unsupported (111) nanosheet comprising 4 cationic layers of orthorhombic Pca21-ZrO2, P ∥ c, OH⁻(ads) on the P+ face and H⁺(ads) on the P− face, 1 of each per 46 Å² cell by r2SCAN+rVV10 (remark: not checked against measurements) -> CN_eff (cation layer 1 from the polarization's positive face) 6.0, CN_eff (cation layer 2 from the polarization's positive face) 6.7, CN_eff (cation layer 3 from the polarization's positive face) 6.8, CN_eff (cation layer 4 from the polarization's positive face) 5.8
substrate-free Hf0.5Zr0.5O2 film 6 cation layers thick, cut parallel to the (001) plane of the tetragonal P42/nmc crystal, indexing basis (a, b, c) = (3.6, 3.6, 5.2) Å, interleaved Hf and Zr planes, ε_∥ = -1.5% (biaxial), both faces bare by r2SCAN+rVV10 (remark: not checked against measurements) -> mean effective coordination number CN_eff for cation plane 1 from the top surface and its counterpart from the bottom surface 4.7, mean effective coordination number CN_eff for cation plane 2 from the top surface and its counterpart from the bottom surface 5.9, mean effective coordination number CN_eff for cation plane 3 from the top surface and its counterpart from the bottom surface 6.3
m-HfO2 (011) slab in vacuum (P21/c, 8 cation layers), surface oxygen replaced by fluorine (2 F per O), 1 O exchanged per side per 37 Å² by r2SCAN+rVV10 (remark: not checked against measurements) -> mean effective coordination number CN_eff for cation plane 1 from the top surface and its counterpart from the bottom surface 5.75, mean effective coordination number CN_eff for cation plane 2 from the top surface and its counterpart from the bottom surface 6.7, mean effective coordination number CN_eff for cation plane 3 from the top surface and its counterpart from the bottom surface 6.8, mean effective coordination number CN_eff for cation plane 4 from the top surface and its counterpart from the bottom surface 6.7